formula  space group  system  theory  remark  result
isolated neutral H–Sb atom pair  -  lowest state found, E(AB) − E(A) − E(B)  scalar-relativistic Hartree-Fock  not checked against measurements  potential energy of interaction with the atoms 0.05 Å apart 9521.8 eV; potential energy of interaction with the atoms 0.07 Å apart 5944.3 eV; potential energy of interaction with the atoms 0.1 Å apart 3452.3 eV; potential energy of interaction with the atoms 0.125 Å apart 2387.1 eV; potential energy of interaction with the atoms 0.15 Å apart 1741.4 eV; potential energy of interaction with the atoms 0.2 Å apart 1039.2 eV
the fcc Cu(111) / 3 Cl atoms per nm² / fcc Cu(111) junction  -  listed from the bottom up, close-packed rows parallel, the two leads aligned  DFT (r2SCAN)  this method missed its lab check; an idealized interface  W_sep,min 1.85 J m⁻²
amorphous Al2O3 with 7.2 OH per nm²  -  reaction O-H* + Ru(EtCp)2 → O-Ru(EtCp)* + EtCpH (Ru(EtCp)2 = bis(ethylcyclopentadienyl)ruthenium) at a full inhibitor layer of aniline (bound by aniline + OH* → C6H6N* + H2O; 4.5 per nm²), less one molecule per cell,, 1.11 nm² cell, gas at 10 Pa  transition-state theory on r²SCAN+rVV10  not checked against measurements; a surface atom is drawn up, over an unknown barrier; crowded by its periodic images; from a constrained structure, not a true saddle; one patch of a glass that a learned potential made; the final products' energy is unknown; the slab has a lower form; with estimated vibrations  log10 of the net turnover frequency in s⁻¹ at 150 °C, neglecting competing reactions -51.0; log10 of the net turnover frequency in s⁻¹ at 250 °C, neglecting competing reactions -41.7; log10 of the net turnover frequency in s⁻¹ at 350 °C, neglecting competing reactions -35.4
ZrCl3⁺ + SiCl3 + 2e⁻ channel in electron ionization of gas-phase Zr(SiCl3)Cl3  -  -  r²SCAN-D4//ωB97X-D3(BJ)  not checked against measurements  thermochemical onset at 0 K 10.08 eV
tricarbonyl(1,3-cyclohexadiene)ruthenium adsorbed on Si0.5Ge0.5(100)-(2×1), with one H on each dimer atom  -  molecular adsorption, coverage 0.82 nm⁻²  rev-vdW-DF2//r²SCAN+rVV10  not checked against measurements; one random arrangement of the alloy  adsorption energy E_ads (negative = exothermic) -0.45 eV
amorphous InGaZnO4 of low density (4.75 g/cm³)  -  O atom (bonded to 2 In and 2 Ga; 3.13 Å from the defect) at an O vacancy holding two H (charge 0; as two H on metals; the missing O was bonded to 1 In, 1 Ga and 1 Zn; nearest metals Ga at 2.0 Å, Zn at 2.2 Å, In at 2.2 Å, Ga at 3.0 Å and Zn at 3.7 Å)  DFT (r2SCAN)  such values missed their lab check; a learned potential made the glass  NQCC C_Q for ¹⁷O 3.82 MHz; quadrupolar asymmetry 0.09
Rh  Fm-3m  F trapped at a vacancy, F next to 9 Rh  DFT (r2SCAN)  -  closest F-Rh contact 2.35 Å; F offset from the closest perfect-lattice Rh position (a vacancy) 0.49 Å
breakup of a free Ba(OH) molecule into atomic barium and OH⁻ on electron capture  -  -  PBE0-D3(BJ)//ωB97X-D3(BJ)  not checked against measurements  thermochemical onset at 0 K 2.96 eV
TiCuGe  Pnma  r2SCAN-relaxed structure, b < a < c  LAK  -  product of bulk resistivity and electron mean free path for current along a, with constant mean free path 13.7 ×10⁻¹⁶ Ω m²; ρλ along the b axis at constant λ 24.6 ×10⁻¹⁶ Ω m²; ρλ along the c axis at constant λ 24.6 ×10⁻¹⁶ Ω m²; resistivity scaling figure of merit ρλ (constant-λ approximation, from orientation-averaged σ) 19.5 ×10⁻¹⁶ Ω m²
H-terminated Si(001)-(2×1) under +1.5% in-plane strain  -  reaction SiCl2(g) + H* → SiHCl2* (insertion in a surface bond) at a surface Si atom, 2.44 nm² surface cell  transition-state theory on r²SCAN+rVV10  not checked against measurements  log10 of the rate in s⁻¹ per unoccupied site for gas-phase reactant at 1 Torr crossing the barrier at 400 °C 1.6; log10 of the rate in s⁻¹ per unoccupied site for gas-phase reactant at 1 Torr crossing the barrier at 600 °C 1.6; log10 of the rate in s⁻¹ per unoccupied site for gas-phase reactant at 1 Torr crossing the barrier at 800 °C 1.7; log10 of the rate in s⁻¹ per unoccupied site for gas-phase reactant at 1 Torr crossing the barrier at 1000 °C 1.8; common logarithm of the rate constant in s⁻¹ for the adsorbed reactant to cross the barrier at 400 °C 8.1; common logarithm of the rate constant in s⁻¹ for the adsorbed reactant to cross the barrier at 600 °C 9.1
2-atom Au cluster on the bare GaN(10-10) surface  -  without surface reaction  r²SCAN+rVV10  this method missed its lab check  energy of the heaped or upright form less the flat-lying form 0.84 eV
(321) twin boundary in rutile TiO2  -  -  hybrid DFT (HSE06)  not checked against measurements; may depend on the cell's size; a lower structure may exist; the boundary is a wide layer  excess energy of the grain boundary per unit area 0.767 J m⁻²
Zr2Al2O7 in the amorphous state  -  reaction Al-O + NH3 → Al-NH2 + H-O of one molecule with one Al-O bond, at one typical 1.78 Å bond of the attacked AlO5 unit, leaving O shared by 2 Al and 1 Zr, its other bonds at 95° and 136° to this one  PBE0-D3(BJ) on r²SCAN+rVV10 geometries  barely checked against measurements; a learned potential made the glass; other bonds change too; probably about 0.2 eV too low, to judge by coupled cluster on molecules; the search is unsure in glasses with a metal; the attacked bond doesn't fully break  Ea (from the molecule's lowest state next to the bond) 1.05 eV
the gas-phase dissociative ionization e⁻ + SiH2Cl2 → SiHCl2 + H⁺ + 2 e⁻  -  -  r²SCAN-D4//ωB97X-D3(BJ)  not checked against measurements  thermochemical onset at 0 K 17.28 eV
Ti-doped polar orthorhombic ZrO2 (Pca2₁) with Ti on 6.25% of cation sites  -  (001) film with εxx = εyy = +2% in the film plane, one Zr30Ti2O64 SQS supercell, homogeneous reversal, former spacer layers carrying the polarization afterwards and former polar layers acting as spacers  DFT (PBEsol)  not checked against measurements  E_reversed − E_initial (dopants fixed in place) 0.0 meV per formula unit; Ps = ΔP/2 along the c axis 42.8 μC cm⁻²
bare W(110)  -  H2O adsorbed on a full inhibitor layer of acetic acid (bound by AcOH → C2H3O2* + ½ H2; 7.4 per nm²), 1.48 nm² cell  r²SCAN+rVV10  this method missed its lab check on layers' densities and losses  molecular E_ads, negative for exothermic adsorption -0.33 eV
w-AlN:Sc with Sc at 41.7% of cation sites  -  unstressed single-domain crystal, disorder represented by a single Al28Sc20N48 quasirandom cell  DFT (PBEsol)  uncertain, as one strain is very soft; functionals disagree widely  d33 67.1 pm/V
RuAl  Pm-3m  fluorine trapped by the ruthenium vacancy, F coordinated by 2 Al and 2 Ru, vacancy formation energy included, F referenced to F2 gas and removed Ru to elemental Ru  PBEsol on rescaled r²SCAN geometries  not checked against measurements  heat of solution without zero-point correction -0.15 eV; E_sol incl. r2SCAN ZPE -0.14 eV
gaseous SbCl2(NMe2)  -  name: dichloro(dimethylamido)antimony  PBE0-D3(BJ)//ωB97X-D3(BJ)  not checked against measurements  vertical ionization potential 8.65 eV; adiabatic ionization energy 7.99 eV; adiabatic electron affinity (EA_a) 1.47 eV; vertical electron detachment energy of the anion 2.90 eV
amorphous mixed oxide of indium, gallium and zinc in the atomic proportions 4:1:1  -  O atom (bonded to 2 In and 2 Zn at 1.93 to 2.37 Å), quenched structure 1, no defects  DFT (r2SCAN)  such values missed their lab check; a learned potential made the glass  NQCC C_Q for ¹⁷O -1.54 MHz; quadrupolar asymmetry 0.46
CH2NCH adsorbed on Si-terminated TaSi2(10-12)  -  -  optB88-vdW//rev-vdW-DF2  the same calculation in rev-vdW-DF2 missed its lab check; the surface itself rearranges  E_f [CH4(g)/NH3(g)/H2(g) reference] 1.83 eV
H2Se on (1×1)-H/Ru(0001), H at fcc sites  -  molecular adsorption, coverage 0.99 nm⁻²  vdW-DF2  not checked against measurements  adsorption energy E_ads (negative = exothermic) -0.20 eV
polar Pca2₁ ZrO2 containing Mg on 3.12% of cation sites together with compensating O-site vacancies on 1.56% of O sites  -  (001) film with εxx = εyy = +3% in the film plane, one Zr31MgO63 SQS supercell, homogeneous reversal, former spacer layers carrying the polarization afterwards and former polar layers acting as spacers  r²SCAN+rVV10  not checked against measurements; the path passes a structure below both polar states  transition-state energy for polarization switching, relative to the initial polar state 9.3 meV per formula unit
gas-phase reaction CH2CCHC(CH2)OH → CH2CCHC(CH2)O + H  -  -  a collision-limit estimate on CCSD(T)//PBE0-D3(BJ) with Lindemann falloff  not checked against measurements  log10 of an upper bound on the rate constant in s⁻¹ at 300 °C, in 100 Pa of N2 -15.4